{"formula": "W(001)/o-Hf0.5Zr0.5O2/W(001) heterostructure with excess O at an areal density of 6.0 nm⁻²", "case": "Si on Zr's site (3.5 Å into the orthorhombic Hf0.5Zr0.5O2 from the electrode's outer plane that the polarization points towards; nearest its centre are Si at 0.0 Å, O at 1.6 Å and O at 1.6 Å) in a stack", "xc": "PBEsol on r²SCAN geometries", "remark": "atoms' shifts narrowly missed their lab check; one small model of the interface; the stack has a lower, rebuilt form; atoms move off their sites", "defect-induced initial-state Hf 4f binding-energy shift for one atom 3.1 Å from the defect center (higher-valued of 2 site types at that distance) [eV]": 0.31, "defect-induced initial-state O 1s core-level shift for one atom 3.1 Å from the defect center [eV]": -0.09, "defect-induced initial-state O 1s core-level shift for one atom 3.3 Å from the defect center [eV]": -0.09, "defect-induced initial-state Hf 4f core-level shift for one atom 3.5 Å from the defect center [eV]": 0.13, "initial-state contribution to the defect-induced O 1s binding-energy shift ΔEB, averaged over 2 atoms at a distance of 3.5 Å from the defect center [eV]": 0.12, "defect-induced initial-state O 1s core-level shift for one atom 3.6 Å from the defect center [eV]": -0.47}
{"formula": "ordered Hf0.5Zr0.5O2", "sg": "#7", "case": "Ta_Hf, total spin moment of 0 μB in the -3 charge state and 1 μB in the -4 charge state", "xc": "DD-r²SCAN", "remark": "such values missed their lab check", "reorganization energy in charge state -3, from the optimized geometry of charge state -4 [eV]": 1.23, "Huang–Rhys factor on the q = -3 potential energy surface, starting from the q = -4 structure": 58, "effective phonon energy ħΩ in charge state -3, along the -3/-4 configuration coordinate [meV]": 17, "effective phonon energy ħΩ in charge state -4, along the -3/-4 configuration coordinate [meV]": 14}
{"formula": "Te-doped InAlP2 (P4̅m2), 1.56% Te_P, 3.4×10²⁰ cm⁻³", "case": "ordered alloy, neutral dopants in a periodic supercell, undoped r2SCAN lattice parameters, without SOC", "xc": "LAK on r²SCAN geometries", "remark": "not checked against measurements; the sampled k-points may miss some valleys", "height of the Fermi level above the conduction band bottom in the undoped crystal with the same free-electron density and a uniform neutralising background [eV]": 0.171}
{"formula": "aluminum nitride (AlN)", "case": "Hg_Al, charge 0, spin 1/2, about C3v symmetry, nucleus: Al with 4 N at 1.89 to 1.92 Å, 7.17 Å from the atom with the most spin", "xc": "PBEsol on HSE06 geometries", "remark": "the isotropic part lacks core polarization", "isotropic hyperfine parameter a for ²⁷Al [MHz]": 5.18, "axial part b of the aluminum-27 hyperfine interaction (A∥ = A_iso + 2b) [MHz]": 1.18}
{"formula": "intermetallic CuAl2", "sg": "#140", "case": "interstitial N paired with Ti substituting for Al, structure: θ phase, supercell size: 96 sites", "xc": "r2SCAN meta-GGA", "Ti–N interatomic distance (most energetically favourable geometry identified) [angstrom]": 4.54}
{"formula": "Al(CH3)Cl2(ads) → AlCl2(ads) + CH3(ads) on Rh(100)", "xc": "RPBE//rev-vdW-DF2", "remark": "the saddle is mainly another motion than the bond's breaking", "activation energy (Ea) relative to the adsorbed reactant state [eV]": 0.12, "TS energy vs. gas-phase reactant [eV]": -0.97}
{"formula": "reaction 3 WO2Cl2(g) + 2 CH3CH2I(g) → W(s) + 2 WOCl3(g) + 4 CO(g) + 4 H2(g) + 2 HI(g)", "xc": "optB88-vdW//rev-vdW-DF2", "remark": "this method missed its lab check, putting depositions too far uphill", "reaction energy (electronic) [eV]": 10.41, "Gibbs free energy change at 200 °C for gaseous reactants and products each at 1 bar [eV]": 4.56, "Gibbs free energy change at 300 °C for gaseous reactants and products each at 1 bar [eV]": 3.58, "Gibbs free energy change at 400 °C for gaseous reactants and products each at 1 bar [eV]": 2.59}
{"formula": "gaseous Ir(NMe2)", "case": "name: (dimethylamido)iridium", "xc": "G0W0@ωB97X-D3(BJ)//ωB97X-D3(BJ)", "remark": "not checked against measurements", "electron binding energy of occupied level 13, numbered downward from the highest with degenerate levels taken together [eV]": 15.5, "electron binding energy of occupied level 14, numbered downward from the highest with degenerate levels taken together [eV]": 15.8, "electron binding energy of occupied level 15, numbered downward from the highest with degenerate levels taken together [eV]": 16.3, "electron binding energy of occupied level 16, numbered downward from the highest with degenerate levels taken together [eV]": 20.4, "electron binding energy of occupied level 17, numbered downward from the highest with degenerate levels taken together [eV]": 23.2, "electron binding energy of occupied level 18, numbered downward from the highest with degenerate levels taken together [eV]": 27.8}
{"formula": "gaseous Ir(acac)(CO)", "case": "name: (acetylacetonato)(carbonyl)iridium", "xc": "G0W0@ωB97X-D3(BJ)//ωB97X-D3(BJ)", "remark": "not checked against measurements", "electron binding energy of occupied level 1, numbered downward from the highest with degenerate levels taken together [eV]": 7.5, "electron binding energy of occupied level 2, numbered downward from the highest with degenerate levels taken together [eV]": 7.8, "electron binding energy of occupied level 3, numbered downward from the highest with degenerate levels taken together [eV]": 8.3, "electron binding energy of occupied level 4, numbered downward from the highest with degenerate levels taken together [eV]": 9.0, "electron binding energy of occupied level 5, numbered downward from the highest with degenerate levels taken together [eV]": 9.5, "electron binding energy of occupied level 6, numbered downward from the highest with degenerate levels taken together [eV]": 11.0}
{"formula": "solid Fe(C10H16N)2 (C10H16N has SMILES CC(C)(C)NCc1ccc[cH-]1)", "case": "molecular crystal, P21, Z = 2 (primitive cell)", "xc": "PBE0-D4//rev-vdW-DF2", "remark": "the same calculation in rev-vdW-DF2 missed its lab check on differences between like compounds", "static sublimation energy without vibrational contributions [kJ mol⁻¹]": 113.2, "enthalpy of sublimation at 298 K, estimated as the static sublimation energy minus 2RT [kJ mol⁻¹]": 108.2, "static sublimation energy (D4 dispersion term only) [kJ mol⁻¹]": 127.3}
{"formula": "F solute atom at a CSL interface of Cu(111) and Ti(0001)", "case": "lowest-energy site, 1 solute per 0.66 nm², 4:3 coincidence of surface cells, 30° rotation, Ti strained -0.6% and -0.6%", "xc": "r2SCAN meta-GGA", "remark": "an idealized interface, with no sites tried inside the Ti", "minimum F-Ti distance from the solute [angstrom]": 1.96, "atomic magnetic moment of the F solute, Hirshfeld partitioning [μB]": 0.00, "Voronoi cell volume of the F solute [Å3]": 11.2}
{"formula": "a-In–Ga–Zn–O with cation ratio In:Ga:Zn = 3:2:1", "case": "O atom (bonded to 1 In and 2 Ga; 2.58 Å from the defect) at interstitial H (charge -1; as a hydroxyl; nearest metals Zn at 2.4 Å, Ga at 2.4 Å, Ga at 2.5 Å, Ga at 2.7 Å and In at 2.9 Å)", "xc": "LAK on r²SCAN geometries", "remark": "such values missed their lab check; a learned potential made the glass; metals trap two of the electrons, and in HSE06 such forms are almost never as stable as charge +1; includes a lasting rearrangement of the glass", "¹⁷O quadrupolar coupling constant C_Q [MHz]": 3.53}
{"formula": "4H-SiC", "sg": "P63mc", "case": "S on C's site next to Si on C's site, 4H polytype, charge 0, C1 symmetry, local vibrational mode: the 2nd highest of 3, in a phonon gap", "xc": "r2SCAN meta-GGA", "remark": "its lab check passed, but had no case like this", "harm. freq. [cm⁻¹]": 676, "harmonic wavenumber for ²⁸Si → ³⁰Si isotopic substitution at the Si atom of the defect [cm⁻¹]": 666}
{"formula": "V_Si near the polar-face nitrided SiO2–4H-SiC interface", "case": "0.6 Å into the 4H-SiC from interface 1, the Si face, (0001), of 4H-SiC against nitrided SiO2, at a site bonded to 3 C + 1 N", "xc": "HSE06 hybrid DFT", "remark": "one site in one model; one charge is only metastable; this method missed its lab check", "Et − Ev (-3/-4), 4H-SiC [eV]": 3.50, "-3/-4 charge-transition level with respect to the 4H-SiC CBM, positive below it [eV]": -0.37, "(-3/-4) charge transition level above the VBM of amorphous SiO2 [eV]": 6.06, "CTL (-3/-4) depth below the a-SiO2 CBM [eV]": 1.42}
{"formula": "Ge(110) with one H on each top Ge atom", "case": "etch step (*Ge)(*GeH)GeBr2 + Br(g) → (*GeH)GeBr3 + *Ge• (Br• breaking the Ge-Ge back bond; once the site has reacted with 1 HBr), simulation cell with a 1.36 nm² cross-section parallel to the surface", "xc": "r²SCAN+rVV10", "remark": "not checked against measurements; without the halogen atom's spin-orbit coupling", "reaction energy referenced to the separated reactants [eV]": -2.41}
{"formula": "atomic O adsorbed on Ru(10-15) precovered with 11.8 O per nm²", "case": "1.35 nm² cell", "xc": "optB88-vdW//rev-vdW-DF2", "remark": "the same calculation in rev-vdW-DF2 missed its lab check on clean surfaces; the layer rearranges into a higher form than its reference, and a lower one may exist; the search may have missed a lower arrangement of the layer", "ΔE_form (ref. H2O(g) and H2(g)) [eV]": 0.91, "E_ads − E_ads(clean surface), positive if weaker [eV]": 1.74}